Calculated properties

With HSE, we obtain for monoclinic MoPt<sub>2</sub>S<sub>6</sub> [C2/m] a calculated band gap of 0.00 eV.